## trigonal La2SiBr2 (P-3m1)
PET-OMAD-S+D3(BJ) (machine-learned potential) results
arithmetic mean of the Voigt and Reuss shear moduli: 12.94 GPa
Hill-averaged Young's modulus: 34.01 GPa
elastic stiffness constant C11: 48.77 GPa
elastic stiffness constant C12: 25.53 GPa
elastic stiffness constant C13: 24.26 GPa
elastic stiffness constant C33: 34.32 GPa

## tetragonal CaTl2Po4 (I4/mmm)
PET-MAD-S 1.6 (machine-learned potential) results
arithmetic mean of the Voigt and Reuss shear moduli: 9.81 GPa
Hill-averaged Young's modulus: 26.46 GPa
isotropic Poisson ratio (VRH): 0.349